[rev-vdW-DF2//r2SCAN+rVV10] LiF (100) surface, ligand transfer F* + Htfac → tfac* + HF (tfac = trifluoroacetylacetonate), which hands tfac to a top Li atom (originally bonded to 5 F), 1.18 nm² cell (remark: not checked against measurements; includes a rearrangement after desorption; the ligand ends on another atom): product desorption energy = -0.26 eV
[RPBE//r2SCAN+rVV10] α-quartz SiO2(0001) surface with 9.7 geminal OH groups per nm², etch step (*O)SiF3 + FNO(g) → *ONO + SiF4(g) (FNO breaking the last Si-O back bond; once the site has reacted with 1 HF), 1.44 nm² cell (remark: not checked against measurements; a better way to the gas may need less): desorption energy of the gas-phase product = -0.12 eV
[r2SCAN+rVV10] (0001)-oriented β-Si3N4 covered by NH2 and NH species at respective areal densities of 6.0 and 6.0 per nm², etch step (*N)2Si(OH)2 + H2O(g) + H2O(g) → (*N)Si(OH)3 + *NH + H2O(g) (H2O breaking the Si-N back bond, with a second H2O as the proton's relay; once the site has reacted with 1 H2O; the site also has a dative bond to *NH2), 1.50 nm² cell (remark: not checked against measurements; a better way to the gas may need less; includes the relief of any strain from the step before; other bonds change too): desorption energy of the gas-phase product = 0.79 eV
[ωB97M-V//r2SCAN+rVV10] InF3 (01-12) surface, ligand transfer F* + BBr3 → Br* + BFBr2, which hands Br to a top In atom (originally bonded to 6 F), 1.17 nm² cell (remark: not checked against measurements; includes a rearrangement after desorption): product desorption energy = 0.09 eV
[HSE06-D3(BJ)//r2SCAN+rVV10] H-covered GaN(0001), with one Sc atom in the nearest like top site that isn't bonded to the site, reaction H* + H* → H2(g) (recombinative desorption) at two neighbouring top atoms (Ga-H and Ga-H), H on three top atoms in four, 1.05 nm² cell (remark: not checked against measurements; includes a rearrangement after desorption): desorption energy of the gaseous product = -0.67 eV
[r2SCAN+rVV10] clean rutile SnO2(110) surface, etch step *OH + *OH → *O + H2O(g) (H2O forming from OH and a neighbouring OH; once the site has reacted with 2 HCl), 1.29 nm² cell (remark: not checked against measurements; a better way to the gas may need less; sensitive to the slab's thickness): desorption energy of the gas-phase product = 2.03 eV
[ωB97M-V//r2SCAN+rVV10] a-InGaZnO4 surface, OH coverage 6.9 nm⁻², reaction O-H* + O-GaEt2* → (O)2GaEt* + C2H6 (later ligand exchange; following O-H* + GaEt3 → O-GaEt2* + C2H6; the grafted Ga is bonded to two O of the surface), 1.16 nm² cell (remark: not checked against measurements; includes a rearrangement after desorption; one patch of a glass that a learned potential made): desorption energy of the gaseous product = -0.80 eV
[HSE06-D3(BJ)//r2SCAN+rVV10] clean rutile GeO2(110) surface, etch step *OH + *OH → *O + H2O(g) (H2O forming from OH and a neighbouring OH; once the site has reacted with 2 HF), 1.07 nm² cell (remark: not checked against measurements; a better way to the gas may need less; sensitive to the slab's thickness): desorption energy of the gas-phase product = 1.84 eV
[RPBE//r2SCAN+rVV10] Ru(10-10) with 1.1 F/nm² on the terrace, etch step *RuO + *F → RuOF(g) (the Ru is an adatom, and takes F from the terrace), 0.92 nm² cell (remark: not checked against measurements; its electronic state is in doubt; r2SCAN+rVV10's magnetism here may be an artefact; the open-shell product is less sure; the product is barely a minimum): product desorption energy = 4.25 eV
[RPBE//r2SCAN+rVV10] silicon (100)-(2×1) with a single iodine on each dimer atom, etch step (*Si)2(*SiI)SiI → the surface without it + SiI2(g) (SiI2 leaving, with its neighbour's I), 1.18 nm² cell (remark: r2SCAN+rVV10 missed its lab check on desorption; a ligand bridges two atoms, which the equation doesn't show; for the first to leave a perfect terrace; includes the strain of a crowded layer; the product is barely a minimum): product desorption energy = -0.18 eV
[r2SCAN+rVV10] TiN(111), with a full layer of NH in the places of the next N, reaction N-H* + ZrCp(NMe2)3 → N-Zr(C5H5)(NMe2)2* + HNMe2 (first ligand exchange), 0.93 nm² cell (remark: not checked against measurements; includes a rearrangement after desorption): desorption energy of the gaseous product = -0.95 eV
[rev-vdW-DF2//r2SCAN+rVV10] uncovered GaN (10-10) crystal face, etch step *NH2 + *NH → *N + NH3(g) (NH3 forming from NH2 and a neighbouring NH; once the site has reacted with 3 HBr), 0.99 nm² cell (remark: not checked against measurements; a better way to the gas may need less; includes a rearrangement after desorption): desorption energy of the gas-phase product = 1.14 eV